First-principles data

compound; space group; case; theory; remark; result
interstitial H near the HfO2/GaN(0001) interface; -; 1.2 Å into the GaN from interface 1, the Ga face, (0001), of GaN against HfO2, bonded to 1 N at charge +1, bonded to 1 Ga + 1 Hf at charge -1; HSE06; "one site in one model; shallow levels aren't counted; its depth differs with its charge"; "stable charge state at the VBM of GaN 1 e; stable defect charge state at E_F = E_C of GaN -1 e"
Ir(C2H4)2Cp adsorbed on Ir(211) precovered with 7.7 CO per nm²; -; 1.82 nm² cell; optB88-vdW//rev-vdW-DF2; the same calculation in rev-vdW-DF2 missed its lab check on clean surfaces; formation energy (against Ir(C2H4)2Cp(g)) -1.74 eV
the sublimation Cd2(C7H14NS2)4(s) → Cd2(C7H14NS2)4(g) (C7H14NS2 has SMILES CC(C)N(C(=S)[S-])C(C)C); -; molecular crystal, space group P21/c, 2 formula units per primitive cell; rev-vdW-DF2; "this method missed its lab check on differences between like compounds; this functional's sublimation energies depend on the pseudopotentials"; "static energy of sublimation ΔE_sub, phonons and molecular vibrations excluded 267.9 kJ mol⁻¹; solid-to-gas enthalpy change at 298 K 264.9 kJ mol⁻¹; rigid-molecule static sublimation energy (in-crystal molecular geometry) 276.6 kJ mol⁻¹; conformational energy change from the in-crystal to the relaxed gas-phase geometry -8.7 kJ mol⁻¹"
In-Ga-O in the amorphous phase (In:Ga at. ratio 2:1); -; "O atom (bonded to 2 In and 1 Ga; 2.90 Å from the defect) at an O vacancy holding one H (charge +1; as H on metal; the missing O was bonded to 2 In and 1 Ga; nearest metals Ga at 1.9 Å, In at 2.1 Å, In at 2.7 Å, In at 3.3 Å and In at 3.5 Å)"; r2SCAN; "such values missed their lab check; a learned potential made the glass"; "¹⁷O quadrupolar coupling constant C_Q 4.68 MHz; η_Q 0.62"
monoclinic HfO2; -; defect pair of a Lu substitutional on Hf and interstitial Cu, charge 0, atom: Lu with 7 O at 2.20 to 2.30 Å and 1 Cu at 2.70 Å, part of the defect; HSE06 ΔSCF on r²SCAN geometries; such values missed their lab check, which had only other elements; Lu 4d BE shift referenced to the lutetium-on-hafnium defect with charge -1 0.31 eV
interstitial H close to the a-SiO2/(-201)-oriented β-Ga2O3 interface; -; on the a-SiO2 side, 1.6 Å from interface 2, bonds: 1 O at charge +1, 1 Ga at charge -1; HSE06; "one site in one model; one charge is only metastable; the H stays a proton, with its electrons on the stack's own atoms; its depth differs with its charge; this method missed its lab check"; "(+1/0) charge transition level above the VBM of β-Ga2O3 6.29 eV; transition level below conduction band of β-Ga2O3 (+1/0) -2.10 eV; trap energy E_T − E_V for the +1/0 transition, with respect to the a-SiO2 valence band 6.70 eV; E_CBM(a-SiO2) − ε(+1/0) 0.77 eV"
Re; P63/mmc; freestanding (10-11) thin film (t = 0.42 nm), 4-atomic-layer slab, Re termination on both sides, each cut 0.35 Å above the adjacent layer, 300 K, current ∥ [1-210]; PBEsol + non-self-consistent spin-orbit coupling on rescaled r²SCAN geometries; "not checked against measurements; very sensitive to the Fermi level"; "width-normalized ballistic conductance at ΔE_F = -0.2 eV 8.08 G₀/nm; width-normalized ballistic conductance at ΔE_F = -0.1 eV 7.78 G₀/nm; width-normalized ballistic conductance at ΔE_F = +0.1 eV 6.21 G₀/nm; width-normalized ballistic conductance at ΔE_F = +0.2 eV 7.75 G₀/nm"
amorphous oxide with a metal composition of In:Ga:Zn = 5:1:6; -; "O atom (bonded to 3 In and 1 Zn; 3.98 Å from the defect) at interstitial H (charge +1; as a hydroxyl; nearest metals In at 2.5 Å, In at 2.6 Å, In at 2.7 Å, Ga at 2.7 Å and Zn at 3.0 Å)"; r2SCAN; "not checked against measurements; a learned potential made the glass; without the cell's charged background, about 0.2 eV higher per unit of positive charge; with the core hole its sign may differ"; "initial-state O 1s core-level binding energy shift relative to the O average in the defect-free film 0.04 eV; change in the atom's initial-state O 1s binding energy on introducing the defect -0.11 eV"
alpha-Al2O3; R-3c; Cr substitutional on Al, charge +1, spin 1, about C1 symmetry, nucleus: Al with 6 O at 1.85 to 1.96 Å, 3.26 Å from the atom with the most spin, mean of 2 alike; HSE06; the isotropic part lacks core polarization; "isotropic hyperfine parameter a for ²⁷Al 4.12 MHz; axial part b of the aluminum-27 hyperfine interaction (A∥ = A_iso + 2b) 0.81 MHz"
TiSi; Pnma; interstitial Os; RPBE on r²SCAN geometries; not checked against measurements; heat of solution of Os from bulk osmium 3.96 eV
polar orthorhombic (Pca21) Hf0.5Zr0.5O2 with La on 6.25% of the cation sites and Ta on 6.25% of the cation sites; -; (001) film at +2% biaxial strain, one quasi-random Hf14Zr14La2Ta2O64 cell, uniform polarization reversal with the polar and spacer layers swapping roles; r²SCAN+rVV10; -; "average displacement of the anions with respect to the cations 0.500 Å; path-averaged dynamical charge of the anion -1.88 e"
NbN; P-6m2; Re substitutional on Nb, chemical-potential range limited by precipitation of the pure elements or by vacancies forming spontaneously, without other compounds as competing phases; PBEsol on r²SCAN geometries; not checked against measurements; "solution energy of Re under Nb-rich conditions, relative to bulk Re 2.71 eV; solution energy of Re under N-rich conditions, relative to bulk Re 0.05 eV"